Computed values

Be3Zn3SeTe5 (P3m1) was studied in r²SCAN, where its lattice parameter along the a axis equals 4.101 Å and its unit cell dimension c equals 20.32 Å.
Within r²SCAN, a neutral Fr monovacancy (V_{Fr}) in Fr2TaSCl5 (I4mm) (simulation box of 36 atoms) is found to have an average outward displacement of the defect's nearest neighbors of 0.027 Å and a largest displacement of a host atom of 0.098 Å.
A neutral V vacancy in NbVW (Imma) (36-atom cell, from the pure elements) was studied in PBEsol, where its formation energy equals 3.38 eV.
Within optPBE-vdW, a (11-20)-oriented surface of Y3Se2 (R-3m) (t_film = 7.8 Å) is found to have a computed band-gap energy of 0.00 eV.
A (100)-oriented surface of Y2Sc2CSb2 (I4/mmm) (t_film = 8.9 Å) was studied in r²SCAN, where its mean nearest-neighbour distance equals 2.535 Å, its z_max − z_min of the slab's atomic positions equals 6.862 Å and its smallest interatomic separation equals 2.192 Å.
A neutral In-on-Sb antisite (In_{Sb}) (site 1 of 2) in In4Sb3Se (I-42m) (simulation box of 32 atoms) was studied in HSE06, where its density of states N(E) averaged over approximately EF ± 0.4 eV equals 0.186 states/eV per atom.
Within HSE06, a neutral Zr interstitial (Zr_{i}) in Zr2Sn (I4/mmm) (simulation box of 27 atoms) (remark: doubtful: the average over energy may be far from the value at the Fermi level itself, and can even change the other way) is found to have a density of states N(E) averaged over approximately EF ± 0.4 eV of 0.476 states/eV per atom.
Within PBEsol, a Cr dopant on a Ni site (Cr_{Ni}) in wolframite-type nickel molybdate (substitution level 1/4) (remark: not the ground state) is found to have a substitutional energy of -2.70 eV.